Computed values

According to rev-vdW-DF2, the band of the symmetric Si-H stretch of SiH3 bonded to Sn (one mode per cell) at the reacting site after the step SiH4(g) → SiH3* + H* (at the two atoms of one dimer (bare Si and bare Sn)) on (2×1) reconstruction of clean Si(001) (2.4 nm² surface cell) (remark: the product may have lower forms) has a harm. freq. of 2124 cm⁻¹.
At the r2SCAN+rVV10 level, the band of the bend of CH bonded to two C and Hf (mixed with the C-C stretch of CH bonded to two C and Hf; the 3rd highest in wavenumber of 6 such; 2 modes per cell) at the reacting site after the step O-Hf(C5H5)(NMe2)2* → O-HfH(C5H5)(NMe2)* + MeN=CH2 (earlier: HfCp(NMe2)3 binds at O-H and loses NMe2 as HNMe2) on α-cristobalite SiO<sub>2</sub>(101) slab bearing 4.9 single silanols (≡Si-OH) per square nanometer of surface (1.6 nm² surface cell) (remark: such values missed their lab check in r2SCAN+rVV10; the product may have lower forms) shows an intensity-weighted centroid of the harmonic frequencies of 1076 cm⁻¹.